First-principles data

Crystal, Symmetry, measured, Functional, Remark, Formation energy [eV/atom]
La3CdO, Pm-3m, -, r2SCAN meta-GGA, -, -1.5
Ca1 Cd1, "Pnma, #62", -, rVV10, doubtful: it includes the strain energy of another functional's geometry, -0.3
kesterite CdCu2GeSe4, I-4, -, SCAN, -, -0.4
Au1 Bi1 Sn1, "I4mm, #107", -, RPA@r2SCAN, -, 0.0
ordered TiGe0.4Si0.6, "P2/m, #10", -, DFT (PBEsol), -, -0.6
Cd4 S6 Se1 Zn3, "R3m, #160", -, PET-OMat-S+D3(BJ) (machine-learned potential), -, -0.7
In2 La4 O1, "I4/mmm, #139", -, r2SCAN+D3(BJ)-ATM, -, -1.3
Ag2 Fe1 S4 Sn1, "Fmm2, #42", "Ag2 Fe1 S4 Sn1 (phase not stated): formation enthalpy -0.42776 eV/atom (298 K, EMF)", rSCAN, doubtful: it includes the strain energy of another functional's geometry, -0.4